Calculated properties

According to optB86b-vdW on r2SCAN geometries, dissolved Be in Au in Fm-3m (remark: the same calculation in r2SCAN missed its lab check on differences between solutes) has an equilibrium activation enthalpy of vacancy-assisted diffusion, with its most stable site as the zero of energy of 0.63 eV.
At the optB86b-vdW on r2SCAN geometries level, yttrium impurity atoms dissolved in W (wolfram) in Im-3m (remark: the same calculation in r2SCAN missed its lab check on differences between solutes) shows an equilibrium activation enthalpy of vacancy-assisted diffusion, with its most stable site as the zero of energy of 4.70 eV.
At the optB86b-vdW on r2SCAN geometries level, iridium impurity atoms dissolved in Hf (hafnium metal) in P6_3/mmc (remark: the same calculation in r2SCAN missed its lab check on differences between solutes) shows an equilibrium activation enthalpy of vacancy-assisted diffusion, with its most stable site as the zero of energy of 3.08 eV.
According to PBEsol on r2SCAN geometries, potassium impurity atoms dissolved in Re (rhenium) in P6_3/mmc (remark: the same calculation in r2SCAN missed its lab check on differences between solutes; may not be converged with the cell's size; this route is in doubt) has an equilibrium activation enthalpy of vacancy-assisted diffusion, with its most stable site as the zero of energy of 4.08 eV.
According to optB86b-vdW on r2SCAN geometries, dissolved Os in Al in Fm-3m (remark: the same calculation in r2SCAN missed its lab check on differences between solutes) has an equilibrium activation enthalpy of vacancy-assisted diffusion, with its most stable site as the zero of energy of 2.53 eV.
At the RPBE on r2SCAN geometries level, bismuth impurity atoms dissolved in Ir (iridium) in Fm-3m (remark: the same calculation in r2SCAN missed its lab check on differences between solutes) shows an equilibrium activation enthalpy of vacancy-assisted diffusion, with its most stable site as the zero of energy of 3.16 eV.
According to PBEsol on r2SCAN geometries, scandium impurity atoms dissolved in Os (osmium) in P6_3/mmc (remark: the same calculation in r2SCAN missed its lab check on differences between solutes) has an equilibrium activation enthalpy of vacancy-assisted diffusion, with its most stable site as the zero of energy of 6.27 eV.
At the optB86b-vdW on r2SCAN geometries level, dissolved Cd in Rh in Fm-3m (remark: the same calculation in r2SCAN missed its lab check on differences between solutes) shows an equilibrium activation enthalpy of vacancy-assisted diffusion, with its most stable site as the zero of energy of 3.64 eV.
According to optB86b-vdW on r2SCAN geometries, beryllium impurity atoms dissolved in Ti (titanium) in P6_3/mmc (remark: the same calculation in r2SCAN missed its lab check on differences between solutes) has an equilibrium activation enthalpy of vacancy-assisted diffusion, with its most stable site as the zero of energy of 3.11 eV.